Calculated properties

TlInGeCl6 (space group P312)
functional: r²SCAN+rVV10
electron density of states mass: 1.8 m_e
effective density of conduction states at 300 K: 6.2e+19 per cm³
distance to the next conduction band: 1.04 eV
hole mass: 2.5 m_e
hole density of states mass: 2.4 m_e
effective density of valence states at 300 K: 9.6e+19 per cm³

vanadium(IV) oxyfluoride (space group #5)
functional: r²SCAN+U
electron density of states mass: 2.8 m_e
effective density of conduction states at 300 K: 1.2e+20 per cm³
distance to the next conduction band of its spin: 0.57 eV
distance to the conduction bottom of the other spin: 0.77 eV
hole mass: 19 m_e
hole density of states mass: 13 m_e

Tl2AgCuI4 (space group #121)
functional: r²SCAN+rVV10
electron density of states mass: 0.49 m_e
effective density of conduction states at 300 K: 8.6e+18 per cm³
distance to the next conduction band: 1.45 eV
hole mass: 4.2 m_e
hole density of states mass: 8.2 m_e
effective density of valence states at 300 K: 5.9e+20 per cm³

krauskopfite (BaSi2O4(OH)2·2H2O)
functional: r2SCAN meta-GGA
electron density of states mass: 0.47 m_e
effective density of conduction states at 300 K: 8.1e+18 per cm³
distance to the next conduction band: 1.30 eV
hole mass: 12 m_e
hole density of states mass: 11 m_e
effective density of valence states at 300 K: 9.7e+20 per cm³

BaAmCl6 (space group #148)
functional: r²SCAN+rVV10
electron density of states mass: 11 m_e
effective density of conduction states at 300 K: 8.6e+20 per cm³
distance to the next conduction band of its spin: 0.00 eV
distance to the conduction bottom of the other spin: 2.18 eV
hole mass: 6.3 m_e
hole density of states mass: 6.6 m_e

LiGaV4O8 (space group #82)
functional: r²SCAN+U
electron density of states mass: 15 m_e
effective density of conduction states at 300 K: 1.5e+21 per cm³
distance to the next conduction band of its spin: 0.00 eV
hole mass: 5.2 m_e
hole density of states mass: 6.6 m_e
effective density of valence states at 300 K: 4.2e+20 per cm³

Rb2CuBrCl3 (space group #41)
functional: r²SCAN+rVV10
electron density of states mass: 12 m_e
effective density of conduction states at 300 K: 1e+21 per cm³
distance to the next conduction band of its spin: 0.00 eV
hole mass: 1.1 m_e
hole density of states mass: 1.5 m_e
effective density of valence states at 300 K: 4.5e+19 per cm³

Ba4Mn3O7(BO3) (space group #38)
functional: r²SCAN+U
electron density of states mass: 1.5 m_e
effective density of conduction states at 300 K: 4.6e+19 per cm³
distance to the next conduction band of its spin: 0.33 eV
hole mass: 4.9 m_e
hole density of states mass: 7.4 m_e
effective density of valence states at 300 K: 5.1e+20 per cm³

SrSbO3 (space group #14)
functional: r2SCAN meta-GGA
electron density of states mass: 0.41 m_e
effective density of conduction states at 300 K: 6.5e+18 per cm³
distance to the next conduction band: 0.06 eV
hole mass: 1.0 m_e
hole density of states mass: 4.5 m_e
effective density of valence states at 300 K: 2.4e+20 per cm³

MnVF6 (space group #2)
functional: r²SCAN+U
electron density of states mass: 13 m_e
effective density of conduction states at 300 K: 1.2e+21 per cm³
distance to the next conduction band of its spin: 0.02 eV
hole mass: 5.6 m_e
hole density of states mass: 8.3 m_e
effective density of valence states at 300 K: 6e+20 per cm³

Sr2TaWO6 (space group Fm-3m)
functional: r²SCAN+U
electron density of states mass: 1.4 m_e
effective density of conduction states at 300 K: 4e+19 per cm³
distance to the next conduction band of its spin: 0.86 eV
hole mass: 1.4 m_e
hole density of states mass: 2.9 m_e
effective density of valence states at 300 K: 1.3e+20 per cm³

Ca2OTe (space group #129)
functional: r2SCAN meta-GGA
electron density of states mass: 0.45 m_e
effective density of conduction states at 300 K: 7.6e+18 per cm³
distance to the next conduction band: 0.64 eV
hole mass: 0.81 m_e
hole density of states mass: 2.3 m_e
effective density of valence states at 300 K: 8.8e+19 per cm³